HSE06 hybrid DFT run on BaPt2BiSb (P21/m) finished: bandgap calculated with spin–orbit coupling (SOC) = 0.00 eV